Calculated properties

monoclinic Pb₄Sn₂S₂TeSe₃ (C2, No. 5) | DFT (r2SCAN) | highest Γ-point phonon frequency of the simulation cell: 180.9 1/cm
monoclinic AgPbBrCl₂ (Pm, No. 6) | DFT (PBEsol) | highest Γ-point phonon frequency of the simulation cell: 215.2 1/cm | mixing energy relative to AgPbBr₃ and AgPbCl₃ in the Pm structure: -2.005 meV/atom